Computed values

Task: estimate the RPBE on r2SCAN geometries result for an extra Nb atom in amorphous Mo2C (relaxed from the largest voids, mean over sites) (remark: not checked against measurements; a learned potential made the glass).
Answer: E_sol vs. bulk Nb 0.53 eV

Task: estimate the optB86b-vdW on r2SCAN geometries result for Ni migration by the vacancy mechanism in Hf (P63/mmc) (on Hf's site, paired with a vacancy of Hf) (remark: the same calculation in r2SCAN missed its lab check on differences between solutes).
Answer: activation energy for diffusion including vacancy formation, thermal equilibrium vacancies 2.90 eV and diffusion activation energy at constant vacancy concentration 0.58 eV